Within r²SCAN+rVV10, polar orthorhombic (Pca21) ZrO2 with Ga on 6.25% of the cation sites and compensating vacancies on 1.56% of the O sites ((001) film at -1% biaxial strain, one quasi-random Zr30Ga2O63 cell, uniform polarization reversal with the polar and spacer layers swapping roles) (remark: not checked against measurements) is found to have a polarization switching barrier of 32.6 meV per formula unit, a ΔE between final and initial polarization states, E_final − E_initial, with dopants kept on their original sites of 25.9 meV per formula unit and a half of the polarisation reversal 2P_s along the c-axis of 46.6 μC cm⁻².
Within r²SCAN, Hf0.5Zr0.5O2, polar orthorhombic Pca21 structure, O sublattice 3.12% vacant with no charge compensation ((111) film, 0% biaxial strain, Hf16Zr16O62 SQS cell, homogeneous polarization switching with polar and spacer layers interchanged) (remark: not checked against measurements) is found to have a polarization switching barrier of 63.6 meV per formula unit, a ΔE between final and initial polarization states, E_final − E_initial, with dopants kept on their original sites of 15.8 meV per formula unit and a half of the polarisation reversal 2P_s along the c-axis of 52.7 μC cm⁻².
the polar Pca2₁ phase of HfO2 with 3.12 cat.% Mg and 6.25 cat.% Ta (stress-free, one SQS (Hf29Ta2MgO64), homogeneous switching, polar layers become spacers and spacers become polar) was studied in r²SCAN+rVV10 (remark: not checked against measurements), where its polarization switching barrier equals 79.3 meV per formula unit, its ΔE between final and initial polarization states, E_final − E_initial, with dopants kept on their original sites equals -1.2 meV per formula unit and its half of the polarisation reversal 2P_s along the c-axis equals 53.9 μC cm⁻².
wurtzite Zn0.67Mg0.33O with scandium substituted on 8.33% of cation sites and a compensating cation-vacancy concentration of 4.17% of cation sites (zero stress, one Zn26Mg16Sc4O48 SQS supercell, best unconstrained minimum-energy path found for switching 48 f.u.) was studied in HSE06 on r²SCAN+rVV10 geometries (remark: not checked against measurements; its saddle is one of uniform reversal), where its polarization switching barrier equals 16.8 meV per formula unit.
polar orthorhombic (Pca21) HfO2 with La on 6.25% of the cation sites and compensating vacancies on 1.56% of the O sites ((111) film at +2% biaxial strain, one quasi-random Hf30La2O63 cell, uniform polarization reversal with oxygen crossing the cation planes, through Pbcm) was studied in HSE06 on r²SCAN+rVV10 geometries (remark: not checked against measurements), where its polarization switching barrier equals 186.2 meV per formula unit.
Be/Ti co-substituted wurtzite GaN with cation-site fractions of 16.7% Be and 16.7% Ti (fully relaxed, one Ga32Be8Ti8N48 SQS, uniform switching through the layered hexagonal (P6_3/mmc) structure) was studied in HSE06 on r²SCAN+rVV10 geometries (remark: not checked against measurements), where its polarization switching barrier equals 313.4 meV per formula unit.
holmium-doped HfO2 in the polar Pca2_1 phase, Ho on 6.25% of cation sites with compensating V_O on 1.56% of O sites (zero stress, one Hf30Ho2O63 SQS supercell, best unconstrained minimum-energy path found for switching 32 f.u.) was studied in HSE06 on r²SCAN+rVV10 geometries (remark: not checked against measurements), where its polarization switching barrier equals 60.7 meV per formula unit.
Within HSE06 on r²SCAN+rVV10 geometries, wurtzite GaN with Zn on 8.33% of the cation sites and Zr on 8.33% of the cation sites ((0001) film at +2% biaxial strain, one quasi-random Ga40Zn4Zr4N48 cell, lowest unconstrained path found for polarization reversal in 48 formula units) (remark: not checked against measurements) is found to have a polarization switching barrier of 89.5 meV per formula unit.
the polar Pca2₁ phase of HfO2 with 6.25 cat.% Ca and 12.5 cat.% Ta (stress-free, one SQS (Hf26Ta4Ca2O64), homogeneous switching, polar layers become spacers and spacers become polar) was studied in r²SCAN (remark: not checked against measurements), where its polarization switching barrier equals 41.9 meV per formula unit, its ΔE between final and initial polarization states, E_final − E_initial, with dopants kept on their original sites equals 4.5 meV per formula unit and its half of the polarisation reversal 2P_s along the c-axis equals 51.1 μC cm⁻².
Sn-doped polar orthorhombic HfO2 (Pca2₁) with Sn on 6.25% of cation sites ((111) thin film, in-plane biaxial strain -2%, one Hf30Sn2O64 quasirandom supercell, homogeneous ferroelectric switching with the path passing through the tetragonal polymorph) was studied in DFT-LDA (remark: not checked against measurements), where its polarization switching barrier equals 63.6 meV per formula unit, its ΔE between final and initial polarization states, E_final − E_initial, with dopants kept on their original sites equals -2.6 meV per formula unit and its half of the polarisation reversal 2P_s along the c-axis equals 59.6 μC cm⁻².
Within r²SCAN+rVV10, La:HfO2 (polar Pca2_1, 12.5% cation substitution, adjacent cation planes ⊥ a filled in sequence, compensating vacancies on 3.12% of O sites) (mechanically free Hf28La4O62 cell, single-domain switching by way of Pbcm, oxygen traversing the cation layers) (remark: not checked against measurements; includes an atom's hop to another site) is found to have a polarization switching barrier of 173.8 meV per formula unit, a ΔE between final and initial polarization states, E_final − E_initial, with dopants kept on their original sites of 0.0 meV per formula unit and a half of the polarisation reversal 2P_s along the c-axis of 62.1 μC cm⁻².
polar orthorhombic (Pca21) HfO2 with Se on 3.12% of the anion sites (unstressed, Hf32O62Se2 simulation cell, polarization switching of 32 f.u. along the lowest unconstrained path identified) was studied in HSE06 on r²SCAN+rVV10 geometries (remark: not checked against measurements; the path passes a structure below both polar states), where its polarization switching barrier equals 30.6 meV per formula unit.
the polar Pca2₁ phase of ZrO2 with 12.5 cat.% Y and 6.25 cat.% W (zero stress, one Zr26Y4W2O64 SQS supercell, best unconstrained minimum-energy path found for switching 32 f.u.) was studied in GGA-PBEsol (remark: not checked against measurements; the path passes a structure below both polar states), where its polarization switching barrier equals 14.0 meV per formula unit.
Within DFT-LDA, lutetium-doped HfO2 in the polar Pca2_1 phase, Lu on 6.25% of cation sites with compensating V_O on 1.56% of O sites ((001) film, 0% biaxial strain, Hf30Lu2O63 SQS cell, homogeneous polarization switching with polar and spacer layers interchanged) (remark: not checked against measurements) is found to have a polarization switching barrier of 61.8 meV per formula unit, a ΔE between final and initial polarization states, E_final − E_initial, with dopants kept on their original sites of 15.5 meV per formula unit and a half of the polarisation reversal 2P_s along the c-axis of 52.2 μC cm⁻².
wurtzite GaN with 8.33% In on the cation sublattice ((0001)-oriented film at +3% biaxial strain, single Ga44In4N48 special quasirandom structure, lowest unconstrained polarization-switching path found for 48 formula units) was studied in GGA-PBEsol (remark: not checked against measurements), where its polarization switching barrier equals 96.3 meV per formula unit.
Within r²SCAN+rVV10, Zn/Ge co-substituted wurtzite GaN with cation-site fractions of 25% Zn and 25% Ge (fully relaxed, one Ga24Zn12Ge12N48 SQS, uniform switching through the layered hexagonal (P6_3/mmc) structure) (remark: not checked against measurements) is found to have a polarization switching barrier of 457.6 meV per formula unit, a ΔE between final and initial polarization states, E_final − E_initial, with dopants kept on their original sites of 9.4 meV per formula unit and a half of the polarisation reversal 2P_s along the c-axis of 134.5 μC cm⁻².
Within DFT-LDA, Mg/Zr co-substituted wurtzite GaN with cation-site fractions of 8.33% Mg and 8.33% Zr ((0001)-oriented film at -2% biaxial strain, single Ga40Mg4Zr4N48 special quasirandom structure, lowest unconstrained polarization-switching path found for 48 formula units) (remark: not checked against measurements) is found to have a polarization switching barrier of 112.2 meV per formula unit.
barium-doped Hf0.5Zr0.5O2 in the polar Pca2_1 phase, Ba on 6.25% of cation sites with compensating V_O on 3.12% of O sites ((001)-oriented film at 0% epitaxial strain, biaxial, one Hf15Zr15Ba2O62 special quasirandom structure, uniform switching through the Pbcm phase, oxygen ions passing through the cation planes) was studied in DFT-LDA (remark: not checked against measurements), where its polarization switching barrier equals 127.5 meV per formula unit, its ΔE between final and initial polarization states, E_final − E_initial, with dopants kept on their original sites equals -0.2 meV per formula unit and its half of the polarisation reversal 2P_s along the c-axis equals 60.0 μC cm⁻².
Within GGA-PBEsol, calcium-doped Hf0.5Zr0.5O2 in the polar Pca2_1 phase, Ca on 6.25% of cation sites with compensating V_O on 3.12% of O sites ((001)-oriented film at 0% biaxial strain, single Hf15Zr15Ca2O62 special quasirandom structure, lowest unconstrained polarization-switching path found for 32 formula units) (remark: not checked against measurements; the path passes a structure below both polar states) is found to have a polarization switching barrier of 28.2 meV per formula unit.
Ca/Si co-substituted wurtzite AlN with cation-site fractions of 16.7% Ca and 16.7% Si ((0001) film with εxx = εyy = +2% in the film plane, one Al32Ca8Si8N48 SQS supercell, all dipoles reversed together via the layered hexagonal structure) was studied in r²SCAN+rVV10 (remark: not checked against measurements), where its polarization switching barrier equals 367.8 meV per formula unit, its ΔE between final and initial polarization states, E_final − E_initial, with dopants kept on their original sites equals -6.1 meV per formula unit and its half of the polarisation reversal 2P_s along the c-axis equals 118.9 μC cm⁻².
Zn/Zr co-substituted wurtzite AlN with cation-site fractions of 16.7% Zn and 16.7% Zr ((0001)-oriented film at 0% biaxial strain, single Al32Zn8Zr8N48 special quasirandom structure, lowest unconstrained polarization-switching path found for 48 formula units) was studied in DFT-LDA (remark: not checked against measurements), where its polarization switching barrier equals 70.5 meV per formula unit.
Within HSE06 on r²SCAN+rVV10 geometries, wurtzite Al0.75Sc0.25N with zirconium substituted on 6.25% of cation sites and a compensating cation-vacancy concentration of 2.08% of cation sites ((0001) film with εxx = εyy = -1% in the film plane, one Al32Sc12Zr3N48 SQS supercell, all dipoles reversed together via the layered hexagonal structure) (remark: not checked against measurements) is found to have a polarization switching barrier of 255.2 meV per formula unit.
Within GGA-PBEsol, Sr/Zr co-substituted wurtzite AlN with cation-site fractions of 25% Sr and 25% Zr (fully relaxed, one Al24Sr12Zr12N48 SQS, uniform switching through the layered hexagonal (P6_3/mmc) structure) (remark: not checked against measurements) is found to have a polarization switching barrier of 154.2 meV per formula unit, a ΔE between final and initial polarization states, E_final − E_initial, with dopants kept on their original sites of -2.0 meV per formula unit and a half of the polarisation reversal 2P_s along the c-axis of 94.4 μC cm⁻².
ZrO2, polar orthorhombic Pca21 structure, O sublattice 3.12% vacant with no charge compensation ((111) film strained -2% biaxially, Zr32O62 model cell, uniform switching in which each polar layer turns spacer and each spacer turns polar) was studied in DFT-LDA (remark: not checked against measurements), where its polarization switching barrier equals 36.3 meV per formula unit, its ΔE between final and initial polarization states, E_final − E_initial, with dopants kept on their original sites equals 11.3 meV per formula unit and its half of the polarisation reversal 2P_s along the c-axis equals 62.6 μC cm⁻².